Computed values

K₂LiScCl₆ (#87), Cs at the K position, on 1 of 10 sublattice sites | SCAN+rVV10 (remark: doubtful: it includes the strain energy of another functional's geometry) | substitution energy: -0.2 eV
Cd₄SSe₂Te (#160), neutral Cd vacancy (next to 3 S and 1 Se), pure-element reservoirs, 32-atom supercell | revTPSS (remark: doubtful: it includes the strain energy of another functional's geometry) | E_f: 3.0 eV
Ba₂HfO₄ (#139), (001) slab, film thickness 20.0 Å | DFT (LDA) (remark: doubtful: it includes the strain energy of another functional's geometry) | surface energy σ: 0.8 J m-2
Ca₃Zn₂Ga₉ (#12) | DFT-HSE06 | density of electronic states g(E) within roughly 0.4 eV on either side of the Fermi level: 0.285 states/eV per atom
HfW2MoSi7As (Amm2), close pair | DFT-PBEsol | density of electronic states g(E) within roughly 0.4 eV on either side of the Fermi level: 0.276 states/eV per atom
ScHfIrCu (F-43m), (110) surface, 6.8 Å film | DFT-PBEsol | calculated energy band gap: 0.0 eV
CoNi₃Al₃ (#44), (100) slab, film thickness 4.0 Å | DFT-PBEsol | work function φ: 4.5 eV
SrLa₂ (#164), (101̄0) slab, film thickness 13.1 Å | DFT-HSE06 | work function φ: 2.7 eV
Zr₅Sb₃As (#193) | r2SCAN+rVV10+SOC | density of electronic states g(E) within roughly 0.4 eV on either side of the Fermi level: 0.527 states/eV per atom
Hg₄ZnSe₂Te₃ (#160), (112̄0) slab, film thickness 8.9 Å | DFT-r2SCAN | surface energy σ: 0.1 J m-2
Ag₉ZnAl₂ (#123), Cu at the Ag position (site 3 of 4), on 1 of 18 sublattice sites | DFT-HSE06 | density of electronic states g(E) within roughly 0.4 eV on either side of the Fermi level: 0.249 states/eV per atom
ScIn7N8 (C2/m), neutral Li interstitial, 32-atom cell, from the pure elements | PET-OMat-S (machine-learned potential) | E_f: 1.6 eV
AuGa₅Te₈ (#5), neutral Te self-interstitial, pure-element reservoirs, 56-atom supercell | DFT-HSE06 (remark: doubtful: it includes the strain energy of another functional's geometry) | E_f: 2.1 eV
Ta3Cr (P4/mmm), (110) surface, 6.7 Å film | DFT (LDA) | density of electronic states g(E) within roughly 0.2 eV on either side of the Fermi level: 1.333 states/eV per atom
CaFe₂SiP (#107), (100) slab, film thickness 3.9 Å | LDA+SOC | calculated energy band gap: 0.0 eV
Cs2GeAs2 (Ibam), Te substituting for As, 1 in 12 | PBEsol+D3(BJ) | total spin magnetic moment of the cell: 1.001 μ_B | largest atomic spin magnetic moment: 0.104 μ_B